DFT results

We ran DFT-HSE06 on an O vacancy with added 2 F near the interface of amorphous SiO2 on amorphous InGaZnO4 (model 2) (0.4 Å into the amorphous SiO2 from interface 1) (remark: one site in one model; includes a wider rearrangement of the stack; not checked against measurements) and found that its passivation reaction energy (negative if exothermic) exchanging atoms with F2 molecules (Fermi level at mid-gap of amorphous InGaZnO4) is -7.40 eV and its passivation reaction energy (negative if exothermic) from 2 HF, releasing H2 (Fermi level at mid-gap of amorphous InGaZnO4) is -1.59 eV.